DFT results

1. α-cristobalite SiO2(101) with 4.9 single silanols per nm², band of the Si-O stretch of OH bonded to Si (the lower in wavenumber of 2 such; 2 modes per cell) at the reacting site after the step O-SiMe3* + Sn(NMe2)4 → O-Sn(NMe2)3* + SiMe3(NMe2) (earlier: SiMe3(NMe2) binds at O-H and loses NMe2 as HNMe2), 1.6 nm² cell: GGA-PBEsol (remark: the product may have lower forms) average interatomic distance in the bonds that stretch 1.637 Å